According to one-shot HSE06 on r2SCAN+rVV10 orbitals and geometries, a free-standing ZrO₂ slab (parent phase: monoclinic P21/c, orientation: (-111), cation layers: 5) (1×2 surface cell, no adsorbates) (remark: not checked against measurements; the k-mesh can miss a band edge) has an EA (bulk band edge, mean of both faces) of 2.58 eV.
At the HSE06 on r2SCAN+rVV10 geometries level, a free-standing Hf₀.₅Zr₀.₅O₂ slab (parent phase: monoclinic P21/c, orientation: (010), cation layers: 6) (Hf and Zr on alternating planes, each surface covered with 2 NH₃ per 27 Å² cell) (remark: not checked against measurements; sensitive to the arrangement of H; the k-mesh can miss a band edge) shows an electron affinity (EA) from the bulk conduction band minimum, higher-vacuum-level face of 0.11 eV and an electron affinity from the bulk CBM at the surface with the lower vacuum level of 0.03 eV.
At the r2SCAN+rVV10 level, a free-standing (011) film of 8 cation layers cut from monoclinic (P21/c) HfO2 (at -1.5% biaxial strain, bare) (remark: not checked against measurements; the k-mesh can miss a band edge) shows an EA (bulk band edge, mean of both faces) of 2.56 eV.